First-principles data

[r²SCAN linear response, mean field] vanadium dioxide (VO2) (Pca2_1, orthorhombic), transition: Curie: MFA Curie temperature from linear-response Jij = 559 K
[PBE linear response, mean field] Cu2FeO4 (I4_1/amd, tetragonal), transition: Curie: MFA Curie temperature from linear-response Jij = 1235 K